First-principles data

According to r2SCAN meta-GGA, SrCa3Al4O10 (space group P1, No. 1) (remark: doubtful: the cell and its end members may not have kept one structure) has a ΔE_mix vs. Ima2 Ca2Al2O5 and Ima2 Sr2Al2O5 of 3.800 meV/atom.
According to rigid-ion Morse (force field), SrCaAl2O5 (space group Cm, No. 8) (remark: doubtful: the cell and its end members may not have kept one structure) has a ΔE_mix vs. Ima2 Ca2Al2O5 and Ima2 Sr2Al2O5 of 16.11 meV/atom.